First-principles data

transition-state theory on optB88-vdW//r²SCAN+rVV10 predicts that Mo(C6H6)2 adsorbed on a full inhibitor layer of (dimethylamino)trimethylsilane (bound by SiMe3(NMe2) + H* → SiC3H9* + C2H7N; 2.8 per nm²), less one molecule per cell, on amorphous SiO2 with 4.1 OH per nm² (1.45 nm² cell) (remark: not checked against measurements; a structure isn't fully relaxed; one patch of a glass that a learned potential made; the slab has a lower form; with estimated vibrations) has a Arrhenius activation energy of molecular desorption (250 °C) of 0.82 eV, a log10 of the rate constant of molecular desorption in s⁻¹ (150 °C) of 6.6, a log10 of the rate constant of molecular desorption in s⁻¹ (250 °C) of 8.5 and a log10 of the rate constant of molecular desorption in s⁻¹ (350 °C) of 9.8.
DFT (r2SCAN) gives an O atom (bonded to 2 In and 2 Ga; 3.29 Å from the defect) at interstitial H (charge +1; as a hydroxyl; nearest metals Ga at 2.5 Å, Ga at 2.7 Å, In at 2.7 Å, In at 2.7 Å and Ga at 2.8 Å) in amorphous oxide of In and Ga in the atomic ratio 1:1 (remark: not checked against measurements; a learned potential made the glass; without the cell's charged background, about 0.2 eV higher per unit of positive charge; with the core hole its sign may differ) an initial-state O 1s binding-energy shift (relative to its element's mean in the defect-free film) of 0.13 eV and an initial-state O 1s binding-energy shift (relative to the same atom without the defect) of 0.30 eV.
a collision-limit estimate on ωB97M(2)//PBE0-D3(BJ) predicts that the gas-phase reaction [Sn(NMe2)2]2 → 2 Sn(NMe2)2 (remark: not checked against measurements) has a log10 of an upper bound on the high-pressure rate constant in s⁻¹ (200 °C) of 5.1, a log10 of an upper bound on the high-pressure rate constant in s⁻¹ (300 °C) of 7.7 and a log10 of an upper bound on the high-pressure rate constant in s⁻¹ (400 °C) of 9.5.
DFT (r2SCAN) gives an O atom (bonded to 2 In, 1 Ga and 1 Zn at 1.98 to 2.20 Å) in amorphous InGaZnO4 (cooled at 3 K/ps) (defect-free, quenched sample 1) (remark: such values missed their lab check; a learned potential made the glass) a quadrupole coupling C_Q of ¹⁷O of 4.16 MHz and a field-gradient asymmetry η of 0.21.
PBE0-D3(BJ)//ωB97X-D3(BJ) gives gaseous WO2Br⁻ (singlet, anion of: bromodioxotungsten) an electronic energy of the triplet relative to the singlet of 0.27 eV.
hybrid DFT (HSE06) gives the Ir(Sn) defect in rutile tin dioxide (P42/mnm, tetragonal) an emission width at 300 K (hole capture at charge 0) of 0.56 eV.
HSE06-D3//r²SCAN+rVV10 gives atomic F adsorbed on fluorinated monoclinic HfO2(-111), with 18.3 F per nm² (0.76 adsorbates per nm²) (remark: not checked against measurements; the surface is metastable, as it has a lower form; a bond of the surface opens) an adsorption energy (negative if bound) of -1.74 eV and an adsorption energy (against half a free F2 molecule) of -0.96 eV.
PBE0-D3(BJ)//ωB97X-D3(BJ) predicts that electron-impact production of O⁺ from gaseous CO with neutral C and 2 free electrons in the final state (remark: not checked against measurements) has a thermochemical threshold energy at 0 K of 24.75 eV.
DFT (r2SCAN) predicts that w-GaN (biaxially strained (+1%) (0001) film, monodomain state) (remark: not checked against measurements) has an elastic constant C11 of 344 GPa, an elastic constant C12 of 117 GPa, an elastic constant C13 of 90 GPa, an elastic constant C33 of 379 GPa and an elastic constant C44 of 99 GPa.
DFT (PBEsol) gives interstitial B in MgO (Fm-3m) (in the lowest form on its migration path) (remark: not checked against measurements) a relaxation volume (charge +3, Fermi level at the valence band top) of 18.0 Å³ and a relaxation volume (charge +3, Fermi level at the conduction band bottom) of 47.3 Å³.
ωB97M-V//ωB97X-D3(BJ) predicts that gaseous BrF (name: bromine monofluoride) has a Br 4p share of the extra electron's orbital in the relaxed anion of 86 %, a F 2p share of the extra electron's orbital in the relaxed anion of 11 % and a root-mean-square radius of the extra electron's orbital in the relaxed anion of 1.5 Å.
RPBE-D3//r²SCAN+rVV10 gives pyrrole adsorbed on hydroxylated α-Al2O3(0001), with 15.3 bridging OH per nm² (adsorbed as the whole molecule, 0.73 per square nanometre) (remark: not checked against measurements) an adsorption energy (negative if bound) of -0.69 eV.
r²SCAN+rVV10 predicts that HfCl4 on bare tetragonal rutile GeO2(110) (adsorbed as the whole molecule, 0.93 per square nanometre) has a shortest bond from adsorbate Cl to surface Ge of 2.36 Å, a shortest bond from adsorbate Hf to surface O of 2.13 Å and a largest change in Hf-Cl bond length on adsorption of 0.326 Å.
rev-vdW-DF2 predicts that an adlayer of cod on Si-terminated IrSi(011) (axes b < a < c) (1.57 nm² cell, cod: 1,5-cyclooctadiene) (remark: a forced packing, past saturation) has a work function (4.4 per nm²) of 4.06 eV and a mean Bader charge per adsorbate (4.4 per nm²) of -0.70 e.
r²SCAN-D4//ωB97X-D3(BJ) gives the gas-phase dissociation GeMe3(OMe) → GeMe3 + OCH3 (remark: not checked against measurements) a bond dissociation energy at 0 K of 3.75 eV.
r²SCAN+rVV10 gives MoOCl4 adsorbed on a full inhibitor layer of ethanol (bound by EtOH → C2H5O* + ½ H2; 6.7 per nm²) on clean W(110) (1.48 nm² supercell) (remark: not checked against measurements; the adsorbed precursor is ionized, so this holds only at about one per cell) a molecular adsorption energy (negative if bound) of -2.40 eV.